Computed values

wurtzite GaN [#186], substitutional Na on the Ga site (NaGa), charge 0, spin 1, about Cs symmetry, nucleus: Ga with 4 N at 1.93 to 1.94 Å, 1.94 Å from the atom with the most spin, mean of 2 alike, the lower in isotropic coupling's size of 2 such
functional: PBEsol on HSE06 geometries
remark: the isotropic part lacks core polarization
isotropic ⁶⁹Ga hyperfine coupling a: -35.5 MHz
axial ⁶⁹Ga hyperfine coupling b (A∥ = a + 2b): 0.98 MHz